First-principles data

NH2/NH-terminated β-Si3N4(0001) (6.0 and 6.0 nm⁻², respectively), recoil ejection of N from the surface, kick along the outward normal to the N atom, which has 3 N-Si bonds to the surface and lies 2.10 Å below the highest atom, 1.50 nm² cell at 0 K by r²SCAN molecular dynamics (remark: not checked against measurements) → outward kinetic energy left to the NH once it has escaped (estimated after a recoil of 13.11 eV) 0.14 eV, outward kinetic energy left to the N once it has escaped (estimated after a recoil of 13.83 eV) 0.39 eV, outward kinetic energy left to the N once it has escaped (estimated after a recoil of 16.51 eV) 3.58 eV